Computed values

r2SCAN+rVV10 predicts that a free-standing (111) slab of polar orthorhombic (Pca21) Hf$_{0.5}$Zr$_{0.5}$O$_2$ with 10 cation layers (polar c axis, layer-by-layer Hf/Zr ordering, no adsorbates) (remark: not checked against measurements) has a mean metal–ligand bond distance ⟨d⟩ in metal layer 1 numbered from the positive polar face of 2.109 Å, a mean metal–ligand bond distance ⟨d⟩ in metal layer 2 numbered from the positive polar face of 2.130 Å, a mean metal–ligand bond distance ⟨d⟩ in metal layer 3 numbered from the positive polar face of 2.131 Å, a mean metal–ligand bond distance ⟨d⟩ in metal layer 4 numbered from the positive polar face of 2.131 Å, a mean metal–ligand bond distance ⟨d⟩ in metal layer 5 numbered from the positive polar face of 2.131 Å and a mean metal–ligand bond distance ⟨d⟩ in metal layer 6 numbered from the positive polar face of 2.130 Å.